formula & symmetry & system & theory & remark & result \\
\hline
NbOI3 & C2 & - & r2SCAN+rVV10 & - & energy above hull 1 meV/atom; cohesive energy 4.00 eV/atom; density 5.19 g/cm³; formation energy with spin-orbit coupling -1.200 eV/atom \\
Sr2Bi2O2Te3 & C2/m & - & HSE06+SOC & - & undoped carriers of each sign (600 K) 1.8e+16 per cm³; undoped carriers of each sign (900 K) 6.5e+17 per cm³ \\
Ba2YFeO5 & P2_1/c & at 300 K & r2SCAN+U & - & lattice thermal conductivity 2.0 W/(m K); isotopically pure lattice thermal conductivity 2.0 W/(m K); lattice thermal conductivity in 100 nm grains 1.5 W/(m K); lattice thermal diffusivity 0.94 mm²/s; isochoric heat capacity 2.09 MJ/(m³ K); heat capacity weighted anharmonic linewidth percent of frequency 3.7 \\
CuAl(SO4)2 & C2/m & holes & r2SCAN+SOC & The holes are so heavy that they may hop rather than move in bands, which the calculation assumes & Seebeck coefficient at 600 K (doping 1e+18 per cm³) 818 μV/K; Seebeck coefficient at 600 K (doping 1e+19 per cm³) 620 μV/K; Seebeck coefficient at 600 K (doping 1e+20 per cm³) 421 μV/K; Seebeck coefficient at 600 K (doping 1e+21 per cm³) 217 μV/K \\